Relaxed structures from a DFT study of a regular Si-O bond near the interface of SiO2 on Si(001)

They can include metastable forms and reference structures, such as a clean host or a free molecule. Learned potentials proposed many of the starting structures, and made any amorphous part.

A reaction's end (ClH7O86Si166), relaxed in r2SCAN:
260
Lattice="12.1738 0 0 0 12.1738 0 -0.3008 0.1299 29.8115" pbc="T T T"
O 0.961 8.329 -0.001
O 5.972 6.067 0.099
Si 9.363 11.252 0.119
O 3.818 1.394 0.209
Si 2.455 8.954 0.398
Si 2.268 0.925 0.534
O 10.423 10.09 0.477
Si 4.482 5.554 0.636
Si 11.723 7.679 0.629
Si 7.118 10.569 0.629
Si 5.295 1.932 0.695
Si 11.913 3.913 0.725
Si 7.463 6.608 0.663
Si 9.566 3.285 0.893
O 9.887 0.301 1.026
Si 2.326 10.986 1.678
Si 3.519 7.346 1.817
Si 6.119 0.087 1.92
Si 1.12 2.438 1.941
Si 7.208 8.587 1.922
Si 10.91 9.434 1.924
Si 8.416 4.965 2.034
Si 12.103 5.871 1.978
Si 4.822 3.742 2.071
Si 9.668 1.4 2.223
Si 4.177 11.569 3.142
Si 5.328 8.017 3.232
Si 0.517 10.424 3.162
Si 2.918 3.147 3.313
Si 1.765 6.649 3.253
Si 9.039 9.099 3.326
Si 7.806 0.698 3.432
Si 11.589 1.79 3.448
Si 6.644 4.29 3.409
Si 10.25 5.561 3.383
Si 1.127 8.557 4.539
Si 3.545 1.228 4.559
Si 5.994 6.19 4.635
Si 4.755 9.812 4.623
Si 10.88 3.686 4.69
Si 2.364 4.926 4.718
Si 8.443 10.969 4.665
Si -0.045 12.117 4.722
Si 7.204 2.49 4.787
Si 9.654 7.351 4.754
Si 1.782 0.616 6.018
Si 5.33 1.846 6.018
Si 0.521 4.316 6.045
Si 4.203 5.543 6.032
Si 11.522 7.981 6.014
Si 2.932 9.166 5.968
Si 6.596 10.38 6.007
Si 10.26 11.566 6.043
Si 9.066 3.081 6.073
Si 7.802 6.746 6.052
Si 5.984 0.034 7.375
Si 9.665 1.238 7.395
Si 1.142 2.464 7.366
Si 4.777 3.694 7.375
Si 8.431 4.912 7.404
Si 12.098 6.147 7.387
Si 3.568 7.366 7.375
Si 7.207 8.571 7.402
Si 10.88 9.767 7.415
Si 2.361 10.973 7.383
Si 7.816 0.654 8.734
Si 11.49 1.866 8.739
Si 2.957 3.099 8.731
Si 10.266 5.534 8.744
Si 1.75 6.74 8.741
Si 4.177 11.584 8.748
Si 6.604 4.284 8.75
Si 5.393 7.95 8.761
Si 9.041 9.158 8.767
Si 0.529 10.405 8.757
Si -0.08 0.065 10.116
Si 3.567 1.269 10.079
Si 7.225 2.475 10.118
Si 10.89 3.703 10.099
Si 2.364 4.916 10.107
Si 5.997 6.106 10.122
Si 9.633 7.318 10.131
Si 1.121 8.559 10.091
Si 4.8 9.776 10.116
Si 8.43 11.011 10.096
Si 2.956 9.152 11.427
Si 1.747 0.702 11.46
Si 5.384 1.858 11.454
Si 9.058 3.119 11.466
Si 0.553 4.293 11.467
Si 4.176 5.505 11.495
Si 7.816 6.696 11.513
Si 11.472 7.937 11.455
Si 6.623 10.401 11.477
Si 10.247 11.641 11.454
Si 2.356 11.005 12.72
Si 6.004 0.06 12.834
Si 9.673 1.314 12.823
Si 4.775 3.655 12.847
Si -0.054 6.111 12.812
Si 3.562 7.359 12.825
Si 7.209 8.558 12.821
Si 10.817 9.777 12.763
Si 1.168 2.507 12.895
Si 8.443 4.882 12.92
Si 0.511 10.394 14.008
Si 4.138 11.571 14.124
Si 7.835 0.757 14.174
Si 11.476 1.932 14.221
Si 10.346 5.514 14.218
Si 1.767 6.691 14.19
Si 5.376 7.996 14.183
Si 9.017 9.191 14.178
Si 3.013 3.052 14.304
Si 6.559 4.238 14.251
Si 1.157 8.61 15.385
Si -0.099 12.172 15.396
Si 5.979 6.159 15.482
Si 9.748 7.383 15.528
Si 8.38 11.078 15.471
Si 3.576 1.123 15.609
Si 2.451 4.933 15.635
Si 4.773 9.814 15.565
Si 7.12 2.424 15.725
Si 10.89 3.716 15.68
Si 7.911 6.599 16.703
Si 11.458 8.49 16.739
Si 10.32 11.415 16.729
Si 1.765 0.138 16.788
Si 2.815 9.389 16.816
Si 6.424 10.988 16.781
Si 8.831 3.558 16.909
Si 5.511 1.096 16.986
Si 0.6 4.434 16.985
Si 4.292 5.59 17.011
O 8.291 5.089 17.234
O 10.831 9.922 17.226
O 2.267 10.843 17.337
O 0.241 5.928 17.552
H 4.759 4.363 17.724
O 7.632 7.711 17.857
H 10.113 12.25 17.94
O 1.242 0.873 18.143
O 2.959 8.396 18.127
O 1.075 3.484 18.239
O 6.822 10.257 18.207
O -0.133 8.071 18.314
O 9.08 2.951 18.412
Si 4.069 7.312 18.644
Si 6.884 8.76 18.822
O 10.69 4.923 18.873
Si 11.576 6.316 18.945
H 11.675 8.726 18.931
Si 1.567 2.17 19.042
O 5.383 8.201 18.962
Si 4.591 1.365 19.199
O 3.181 2.216 19.27
Si 9.644 3.94 19.583
Cl 9.896 7.382 19.682
O 4.306 12.027 19.764
O 3.714 6.683 20.127
O 5.648 2.107 20.18
O 0.431 6.263 20.191
O 8.425 4.672 20.335
O 7.608 8.864 20.252
O 0.731 1.986 20.421
O 10.493 3.124 20.647
H 2.179 10.941 20.619
O 6.099 5.739 20.777
Si 3.504 11.385 21.045
O 8.044 1.419 21.073
H 2.497 7.811 21.058
Si 11.515 2.061 21.244
O 8.676 11.09 21.178
O 10.658 0.669 21.255
Si 4.727 6.348 21.382
Si 6.598 2.008 21.489
Si 7.32 4.927 21.466
Si 8.092 9.643 21.584
Si 9.117 0.37 21.695
Si 0.625 6.854 21.68
O 1.814 7.948 21.725
O 4.327 10.144 21.677
O 6.792 3.51 22.058
O 3.373 0.365 22.177
O 11.482 7.602 22.202
O 5.056 7.701 22.191
O 4.049 5.229 22.327
O 9.258 8.919 22.411
O 6.784 9.744 22.517
O 5.894 1.075 22.627
O 0.886 5.564 22.623
Si 5.253 9.244 22.635
O 11.816 2.581 22.748
O 7.842 5.814 22.72
Si 4.364 1.133 23.193
O 3.933 2.683 23.166
O 10.041 4.567 23.209
Si 10.431 8.202 23.239
O 8.988 0.512 23.305
Si 3.928 4.226 23.592
Si 8.992 5.627 23.845
Si 11.041 3.474 23.858
O 9.748 7.024 24.128
Si 1.127 5.258 24.183
O 11.239 9.19 24.242
O 4.911 9.4 24.22
O 2.529 4.497 24.343
O 11.273 0.21 24.482
Si 9.831 0.924 24.612
O 4.247 0.437 24.659
O -0.031 4.264 24.742
O 5.103 4.495 24.682
O 10.102 2.511 24.751
O 1.134 6.647 24.997
O 1.687 11.983 24.951
O 4.803 7.026 25.147
O 8.397 5.081 25.239
Si 5.414 8.488 25.467
O 7.043 8.501 25.602
Si 0.215 12.144 25.612
Si 3.085 12.264 25.736
O 9.044 0.459 25.919
Si 4.975 5.594 25.868
Si 11.166 9.379 25.855
O 9.577 9.425 26.143
O -0.24 10.742 26.326
Si 1.119 7.361 26.447
O 2.255 8.515 26.475
O 0.315 1.311 26.56
O 11.863 8.117 26.618
Si 8.051 9.26 26.63
O 2.913 1.382 26.711
Si 7.776 5.059 26.724
O 3.315 10.992 26.703
O 3.72 5.207 26.789
O 6.313 5.742 26.751
O 7.438 10.749 26.831
O 4.807 8.949 26.901
O 7.477 3.54 27.177
Si 3.31 9.471 27.242
Si 8.258 12.093 27.199
Si 1.565 1.917 27.445
O 1.759 3.536 27.61
O 1.405 6.193 27.554
O 8.761 5.866 27.736
O 7.246 1.027 27.778
Si 2.49 4.991 27.804
O 8.133 8.451 28.026
Si 7.282 2.517 28.404
O 9.315 11.733 28.368
Si 8.735 7.137 28.778
O 2.992 9.39 28.829
O 1.281 1.199 28.873
H -0.161 4.284 29.128
O 5.889 2.635 29.241
H 6.032 10.489 29.196
O 3.145 5.155 29.281
O 10.26 7.428 29.316
O 8.559 2.789 29.352

A reaction's end (ClH7O86Si166), relaxed in r2SCAN:
260
Lattice="12.1738 0 0 0 12.1738 0 -0.3008 0.1299 29.8115" pbc="T T T"
O 5.978 6.066 0.097
Si 9.368 11.244 0.114
O 3.817 1.383 0.21
Si 2.47 8.948 0.4
Si 2.267 0.917 0.534
O 10.425 10.08 0.476
Si 4.49 5.548 0.636
Si 11.739 7.672 0.63
Si 7.122 10.562 0.627
Si 5.294 1.916 0.7
Si 11.914 3.904 0.726
Si 7.467 6.614 0.665
Si 9.567 3.278 0.89
O 9.89 0.297 1.017
Si 2.329 10.978 1.679
Si 3.526 7.337 1.82
Si 6.12 0.074 1.923
Si 1.121 2.429 1.942
Si 7.21 8.584 1.928
Si 10.916 9.425 1.921
Si 8.42 4.962 2.029
Si 12.11 5.863 1.98
Si 4.827 3.733 2.069
Si 9.669 1.391 2.219
Si 4.179 11.556 3.145
Si 5.332 8.006 3.238
Si 0.521 10.413 3.161
Si 2.923 3.136 3.311
Si 1.772 6.637 3.256
Si 9.046 9.088 3.328
Si 7.81 0.685 3.432
Si 11.589 1.78 3.447
Si 6.649 4.281 3.407
Si 10.253 5.551 3.382
Si 1.129 8.545 4.54
Si 3.549 1.216 4.559
Si 5.997 6.176 4.64
Si 4.756 9.799 4.627
Si 10.881 3.676 4.69
Si 2.369 4.914 4.719
Si 8.446 10.957 4.667
Si -0.044 12.106 4.72
Si 7.208 2.479 4.786
Si 9.656 7.339 4.757
Si 1.783 0.606 6.015
Si 5.335 1.831 6.018
Si 0.524 4.304 6.044
Si 4.205 5.526 6.037
Si 11.525 7.968 6.017
Si 2.933 9.152 5.971
Si 6.598 10.365 6.009
Si 10.265 11.553 6.044
Si 9.068 3.07 6.076
Si 7.804 6.733 6.057
Si 9.671 1.226 7.395
Si 1.144 2.452 7.365
Si 4.778 3.673 7.379
Si 8.431 4.9 7.411
Si -0.071 6.133 7.389
Si 3.568 7.35 7.377
Si 7.206 8.557 7.408
Si 10.88 9.753 7.416
Si 2.359 10.962 7.379
Si 5.987 12.191 7.376
Si 7.823 0.634 8.73
Si 11.495 1.854 8.74
Si 2.957 3.076 8.737
Si 10.271 5.52 8.747
Si 1.754 6.723 8.747
Si 4.172 11.57 8.746
Si 6.602 4.269 8.756
Si 5.389 7.936 8.766
Si 9.043 9.143 8.771
Si 0.531 10.39 8.756
Si -0.076 0.05 10.116
Si 3.559 1.243 10.089
Si 7.231 2.453 10.111
Si 10.897 3.689 10.103
Si 2.372 4.895 10.111
Si 5.987 6.09 10.13
Si 9.637 7.303 10.134
Si 1.123 8.546 10.093
Si 4.783 9.763 10.116
Si 8.434 10.996 10.1
Si 5.389 1.843 11.444
Si 2.947 9.135 11.445
Si 1.744 0.658 11.481
Si 9.062 3.097 11.461
Si 0.566 4.273 11.471
Si 4.17 5.492 11.518
Si 7.814 6.676 11.506
Si 11.477 7.924 11.459
Si 6.608 10.395 11.462
Si 10.258 11.624 11.456
Si 9.68 1.296 12.823
Si 4.805 3.634 12.849
Si -0.036 6.097 12.81
Si 7.185 8.547 12.786
Si 10.829 9.765 12.77
Si 2.33 10.96 12.77
Si 5.99 12.223 12.829
Si 1.183 2.48 12.893
Si 8.444 4.856 12.912
Si 3.532 7.343 12.855
Si 8.985 9.196 14.12
Si 0.497 10.323 14.093
Si 4.136 11.55 14.136
Si 7.825 0.751 14.159
Si 11.495 1.901 14.22
Si 10.351 5.499 14.182
Si 1.736 6.689 14.25
Si 5.373 7.977 14.168
Si 3.047 3.008 14.287
Si 6.579 4.225 14.277
Si 9.707 7.386 15.423
Si 8.358 11.069 15.434
Si -0.102 12.151 15.428
Si 5.975 6.16 15.491
Si 3.585 1.101 15.633
Si 10.927 3.712 15.649
Si 2.507 4.886 15.605
Si 1.052 8.539 15.555
Si 4.768 9.779 15.555
Si 7.155 2.397 15.75
Si 7.936 6.592 16.66
Si 10.271 11.426 16.719
Si 1.772 0.099 16.819
Si 2.826 9.346 16.828
Si 6.433 10.93 16.781
Si 8.892 3.559 16.9
Si 0.693 4.318 16.942
Si 11.244 8.435 16.861
Si 5.54 1.058 16.995
Si 4.305 5.577 17.019
O 8.299 5.071 17.154
O 10.7 9.924 17.202
O 2.325 10.818 17.331
O 0.43 5.773 17.626
H 4.795 4.348 17.716
H 10.037 0.11 17.912
O 7.83 7.629 17.916
O 1.266 0.755 18.223
O 1.046 3.341 18.209
O 3.054 8.417 18.17
O 6.877 10.166 18.178
O 9.237 3.11 18.441
O 11.34 7.83 18.376
Si 4.128 7.294 18.668
Si 7.011 8.682 18.822
Si 11.734 6.35 18.857
O 10.405 5.461 19.019
O 5.518 8.086 18.977
Si 1.589 2.085 19.063
Si 4.634 1.369 19.202
O 3.2 2.175 19.265
Si 9.666 4.157 19.612
O 4.405 12.036 19.809
O 3.714 6.652 20.11
O 5.641 2.175 20.188
O 0.452 6.388 20.186
O 7.826 8.831 20.208
Cl 11.778 10.216 20.237
O 8.396 4.66 20.444
O 0.779 1.969 20.467
O 10.737 3.405 20.529
H 2.202 11.032 20.549
H 11.598 11.398 20.724
O 6.059 5.73 20.815
Si 3.521 11.415 21.041
O 8.021 1.508 21.073
O 10.604 0.857 21.175
Si 11.539 2.209 21.212
O 8.689 11.168 21.159
Si 4.674 6.358 21.389
Si 6.564 2.056 21.51
Si 7.264 4.946 21.538
H 1.673 8.822 21.521
Si 8.121 9.698 21.54
Si 9.092 0.459 21.673
Si 0.545 6.908 21.708
O 4.224 10.12 21.699
O 1.742 7.966 21.953
O 6.738 3.534 22.142
O 11.274 7.523 22.085
O 3.366 0.378 22.186
O 5.048 7.703 22.194
O 3.998 5.245 22.346
O 6.731 9.803 22.345
O 9.213 9.029 22.503
O 5.883 1.078 22.62
O 0.845 5.618 22.632
Si 5.236 9.25 22.599
O 11.777 2.655 22.744
O 7.781 5.855 22.776
Si 4.359 1.141 23.203
O 3.928 2.689 23.177
O 9.981 4.592 23.222
Si 10.381 8.209 23.228
O 9.012 0.573 23.284
Si 3.897 4.233 23.6
Si 11.004 3.526 23.875
Si 8.947 5.657 23.879
Si 1.108 5.286 24.185
O 9.703 7.055 24.151
O 11.301 9.132 24.201
O 4.974 9.423 24.197
O 2.48 4.474 24.33
O 11.293 0.243 24.451
Si 9.848 0.95 24.606
O 4.26 0.441 24.668
O 5.068 4.51 24.692
O 10.104 2.536 24.776
O -0.075 4.326 24.752
O 1.703 11.999 24.936
O 1.159 6.663 25.012
O 4.809 7.046 25.14
O 8.377 5.09 25.27
Si 5.438 8.502 25.452
O 7.066 8.489 25.593
Si 0.228 12.156 25.588
Si 3.093 12.272 25.741
Si 11.19 9.369 25.812
O 9.07 0.449 25.905
Si 4.957 5.617 25.87
O 9.597 9.43 26.074
O -0.23 10.743 26.272
Si 1.128 7.368 26.464
O 2.27 8.514 26.496
O 0.322 1.311 26.552
O 11.872 8.127 26.617
Si 8.084 9.257 26.603
O 2.917 1.389 26.713
O 3.308 10.999 26.709
Si 7.75 5.062 26.751
O 3.688 5.245 26.777
O 6.288 5.748 26.767
O 7.464 10.743 26.807
O 4.827 8.975 26.881
O 7.451 3.54 27.187
Si 3.328 9.477 27.248
Si 8.279 12.087 27.186
Si 1.566 1.92 27.446
O 1.756 3.54 27.609
O 1.386 6.198 27.576
O 7.264 1.021 27.759
Si 2.479 4.999 27.809
O 8.744 5.857 27.761
O 8.188 8.459 28.003
Si 7.282 2.503 28.405
O 9.328 11.723 28.361
Si 8.747 7.143 28.783
O 3.021 9.388 28.837
O 1.28 1.199 28.871
H -0.16 4.274 29.128
O 5.891 2.604 29.243
H 6.038 10.477 29.193
O 8.563 2.78 29.346
O 3.152 5.151 29.278
O 10.276 7.414 29.318
O 0.675 8.452 29.808

A reaction's end (ClH7O86Si166), relaxed in r2SCAN:
260
Lattice="12.1738 0 0 0 12.1738 0 -0.3008 0.1299 29.8115" pbc="T T T"
O 5.987 6.071 0.105
Si 9.37 11.251 0.111
O 3.811 1.396 0.217
Si 2.475 8.946 0.387
Si 2.262 0.926 0.535
O 10.419 10.076 0.464
Si 4.504 5.545 0.648
Si 11.743 7.674 0.632
Si 7.122 10.572 0.624
Si 5.29 1.922 0.703
Si 11.91 3.913 0.717
Si 7.472 6.621 0.675
Si 9.562 3.28 0.88
O 9.901 0.289 1.03
Si 2.329 10.982 1.665
Si 3.527 7.341 1.813
Si 6.117 0.082 1.921
Si 1.117 2.443 1.938
Si 7.209 8.596 1.927
Si 10.913 9.432 1.913
Si 8.421 4.965 2.03
Si 12.112 5.867 1.98
Si 4.835 3.737 2.081
Si 9.668 1.399 2.214
Si 0.517 10.427 3.147
Si 4.173 11.568 3.136
Si 5.327 8.019 3.232
Si 2.918 3.152 3.306
Si 1.771 6.651 3.251
Si 9.043 9.105 3.323
Si 7.806 0.701 3.427
Si 11.583 1.802 3.442
Si 6.653 4.294 3.413
Si 10.252 5.566 3.378
Si 3.543 1.231 4.548
Si 1.123 8.562 4.53
Si 5.995 6.193 4.636
Si 4.748 9.814 4.619
Si 10.877 3.696 4.688
Si 2.367 4.931 4.714
Si 8.44 10.975 4.66
Si 12.122 12.123 4.705
Si 7.208 2.492 4.785
Si 9.652 7.356 4.751
Si 1.771 0.63 5.998
Si 5.327 1.85 6.006
Si 0.521 4.33 6.036
Si 4.201 5.546 6.031
Si 11.519 7.991 6.009
Si 2.923 9.174 5.961
Si 6.588 10.385 5.999
Si 10.258 11.577 6.033
Si 9.064 3.092 6.071
Si 7.799 6.758 6.053
Si 5.975 0.038 7.363
Si 9.664 1.25 7.386
Si 1.14 2.477 7.35
Si 4.772 3.691 7.369
Si 8.425 4.924 7.403
Si 12.097 6.158 7.382
Si 3.559 7.373 7.365
Si 7.197 8.583 7.402
Si 10.871 9.779 7.405
Si 2.342 10.991 7.359
Si 7.81 0.661 8.715
Si 11.49 1.888 8.722
Si 2.95 3.099 8.726
Si 6.592 4.293 8.743
Si 10.264 5.548 8.738
Si 1.747 6.75 8.739
Si 0.519 10.425 8.743
Si 4.148 11.608 8.723
Si 5.374 7.967 8.756
Si 9.033 9.178 8.763
Si -0.082 0.092 10.098
Si 3.546 1.272 10.088
Si 7.215 2.477 10.097
Si 10.89 3.717 10.092
Si 2.368 4.918 10.097
Si 5.97 6.115 10.112
Si 9.626 7.335 10.118
Si 1.113 8.58 10.075
Si 4.75 9.806 10.087
Si 8.427 11.035 10.093
Si 5.372 1.887 11.441
Si 9.048 3.114 11.439
Si 11.468 7.963 11.435
Si 2.928 9.174 11.433
Si 6.566 10.458 11.417
Si 10.257 11.685 11.444
Si 1.727 0.689 11.48
Si 0.565 4.295 11.455
Si 4.159 5.521 11.512
Si 7.796 6.708 11.479
Si 7.12 8.599 12.707
Si 10.832 9.82 12.735
Si 5.984 0.101 12.822
Si 9.679 1.345 12.841
Si -0.034 6.132 12.771
Si 3.514 7.378 12.835
Si 2.309 10.99 12.773
Si 1.172 2.51 12.896
Si 4.785 3.672 12.863
Si 8.419 4.873 12.87
Si 8.912 9.307 13.982
Si 10.34 5.509 14.098
Si 5.351 8.024 14.141
Si 0.481 10.348 14.113
Si 4.124 11.606 14.118
Si 7.813 0.81 14.171
Si 1.724 6.719 14.233
Si 11.496 1.955 14.251
Si 3.02 3.047 14.306
Si 6.577 4.256 14.276
Si 9.609 7.452 15.155
Si 8.334 11.105 15.419
Si 5.942 6.201 15.464
Si 4.745 9.83 15.519
Si -0.109 12.182 15.451
Si 3.582 1.136 15.64
Si 2.472 4.935 15.618
Si 1.056 8.541 15.581
Si 10.954 3.813 15.659
Si 7.171 2.456 15.787
Si 7.939 6.653 16.534
Si 11.115 8.435 16.61
Si 10.252 11.421 16.713
Si 1.776 0.131 16.837
Si 2.848 9.379 16.848
Si 6.41 10.953 16.775
Si 8.941 3.653 16.908
Si 5.537 1.095 17.012
Si 0.68 4.472 17.029
Si 4.3 5.572 16.996
O 8.373 5.184 17.101
O 10.659 9.891 17.169
O 2.324 10.845 17.348
H 4.806 4.321 17.639
O 0.463 5.923 17.743
O 7.994 7.714 17.809
H 10.008 12.235 17.932
O 10.713 7.478 17.962
O 1.274 0.821 18.221
O 1.031 3.412 18.223
H 9.755 7.482 18.18
O 3.247 8.47 18.151
O 6.838 10.15 18.163
O 9.329 3.251 18.442
Si 4.208 7.258 18.659
Si 7.085 8.669 18.772
O 5.671 7.925 18.935
Si 11.82 6.501 19.043
Si 1.581 2.152 19.075
Si 4.605 1.389 19.219
O 3.198 2.241 19.263
O 10.455 5.585 19.266
Cl 0.434 8.555 19.411
Si 9.719 4.229 19.695
O 4.324 12.049 19.783
O 3.761 6.646 20.101
O 7.938 8.79 20.132
O 5.634 2.144 20.221
O 0.491 5.971 20.347
O 0.785 2.011 20.477
O 8.372 4.644 20.462
O 10.708 3.378 20.607
H 2.208 10.918 20.608
O 6.025 5.638 20.9
Si 3.526 11.375 21.047
O 8.016 1.41 21.052
O 8.756 11.097 21.106
O 10.622 0.828 21.163
Si 11.54 2.177 21.24
Si 4.647 6.313 21.431
H 2.018 8.299 21.422
Si 6.584 1.986 21.526
Si 8.224 9.624 21.497
Si 9.132 0.393 21.639
Si 7.265 4.882 21.589
O 4.349 10.121 21.654
Si 0.632 6.635 21.806
O 1.92 7.59 22.064
O 3.366 0.327 22.202
O 6.79 3.448 22.184
O 11.428 7.414 22.166
O 5.049 7.671 22.199
O 6.841 9.668 22.319
O 3.932 5.225 22.397
O 9.365 8.948 22.392
O 5.889 1.004 22.626
Si 5.312 9.213 22.575
O 11.781 2.583 22.788
O 0.798 5.372 22.788
O 7.803 5.794 22.816
Si 4.368 1.097 23.208
O 3.965 2.654 23.174
Si 10.477 8.144 23.226
O 9.011 0.463 23.255
O 10.049 4.583 23.282
Si 3.89 4.186 23.64
Si 11.007 3.447 23.921
Si 8.985 5.631 23.908
O 9.717 7.046 24.155
O 11.336 9.101 24.222
O 5.041 9.419 24.169
Si 1.099 5.112 24.335
O 11.272 0.202 24.476
O 2.502 4.345 24.45
Si 9.812 0.88 24.585
O 4.259 0.413 24.679
O 10.022 2.471 24.745
O 5.077 4.494 24.709
O -0.076 4.141 24.9
O 1.693 11.998 24.931
O 1.131 6.524 25.106
O 4.836 7.038 25.126
O 8.416 5.081 25.306
Si 5.465 8.493 25.436
O 7.091 8.47 25.594
Si 0.222 12.139 25.599
Si 3.082 12.252 25.741
Si 11.209 9.348 25.828
O 9.018 0.393 25.881
Si 4.97 5.615 25.875
O 9.614 9.424 26.087
O -0.208 10.719 26.292
Si 1.127 7.322 26.508
O 2.279 8.462 26.483
O 0.319 1.298 26.559
O 11.881 8.103 26.644
Si 8.101 9.236 26.611
O 2.916 1.365 26.722
O 3.28 10.969 26.698
Si 7.758 5.046 26.769
O 3.698 5.278 26.797
O 6.302 5.745 26.772
O 7.457 10.706 26.846
O 4.832 8.971 26.854
O 7.44 3.522 27.185
Si 3.326 9.445 27.227
Si 8.26 12.066 27.19
Si 1.567 1.913 27.443
O 1.777 3.534 27.606
O 1.401 6.194 27.661
O 7.247 1.003 27.765
Si 2.5 4.989 27.833
O 8.745 5.818 27.803
O 8.202 8.428 28.004
Si 7.273 2.488 28.403
O 9.328 11.739 28.361
Si 8.756 7.123 28.798
O 3.024 9.361 28.82
O 1.274 1.207 28.876
H -0.16 4.287 29.121
O 5.884 2.604 29.243
H 6.032 10.485 29.194
O 8.553 2.768 29.345
O 3.183 5.107 29.299
O 10.286 7.402 29.324
O 0.675 8.458 29.808
